Simulation summary

Formula  Symmetry  System  Method  Remark  Result
diamond-cubic Ge  Fd-3m  interstitial F, at the measured lattice, charge -1  r²SCAN  such values missed their lab check; one k-point can split like atoms by about 0.3 eV  initial-state Ge 2p binding-energy shift from the perfect crystal (mean over 4 atoms 2.4 Å from the defect's centre) -0.28 eV; initial-state Ge 2p binding-energy shift from the perfect crystal (mean over 3 atoms 2.8 Å from the defect's centre) -0.33 eV; initial-state Ge 2p binding-energy shift from the perfect crystal (mean over 3 atoms 2.9 Å from the defect's centre) -0.31 eV; initial-state Ge 2p binding-energy shift from the perfect crystal (mean over 5 atoms 4.7 Å from the defect's centre) -0.20 eV; initial-state Ge 2p binding-energy shift from the perfect crystal (one atom 4.8 Å from the defect's centre) -0.34 eV; initial-state Ge 2p binding-energy shift from the perfect crystal (mean over 3 atoms 4.9 Å from the defect's centre) -0.34 eV
zincblende Si₀.₅Ge₀.₅  -  P–H complex (P_Si–Hᵢ), chemically ordered alloy, defect charge 0  r²SCAN  such values missed their lab check; one k-point can split like atoms by about 0.3 eV  initial-state Ge 2p binding-energy shift from the perfect crystal (mean over 3 atoms 2.4 Å from the defect's centre) 0.29 eV; initial-state Si 2p binding-energy shift from the perfect crystal (mean over 3 atoms 3.0 Å from the defect's centre) 0.00 eV; initial-state Ge 2p binding-energy shift from the perfect crystal (one atom 3.5 Å from the defect's centre, the lower in value of 2 sorts there) -0.34 eV; initial-state Ge 2p binding-energy shift from the perfect crystal (mean over 3 atoms 3.5 Å from the defect's centre, the higher in value of 2 sorts there) 0.04 eV; initial-state Si 2p binding-energy shift from the perfect crystal (mean over 5 atoms 4.1 Å from the defect's centre) 0.06 eV; initial-state Si 2p binding-energy shift from the perfect crystal (mean over 3 atoms 5.0 Å from the defect's centre) -0.12 eV